hexagonal MgRh₆SiAs₃ in P6̄m2, #187 was studied in r²SCAN, where its ε1 at 633 nm equals 3.7 and its ε″(633 nm) equals 19.

Within r²SCAN, ZrNi9Sb2 in P4/mmm is found to have an ε1 at 633 nm of -8.0 and an ε″(633 nm) of 22.

Within r²SCAN, tetragonal CaPt₂Si₂ in I4/mmm, #139 is found to have an ε1 at 633 nm of -6.7 and an ε″(633 nm) of 11.

Within r²SCAN, Hf2Ni4GaAl in P-3m1 is found to have an ε1 at 633 nm of 3.8 and an ε″(633 nm) of 11.

hexagonal FrZnBi in P6̄m2, #187 was studied in r²SCAN+rVV10, where its ε1 at 633 nm equals 13 and its ε″(633 nm) equals 10.

tetragonal NaTcRhP₂ in I4̄m2, #119 was studied in r²SCAN, where its ε1 at 633 nm equals 8.2 and its ε″(633 nm) equals 16.

Within r²SCAN, MnP-type PdGe in Pnma is found to have an ε1 at 633 nm of 2.0 and an ε″(633 nm) of 23.

orthorhombic BaRh₂Si in Pmmn, #59 was studied in r²SCAN, where its ε1 at 633 nm equals 3.9 and its ε″(633 nm) equals 18.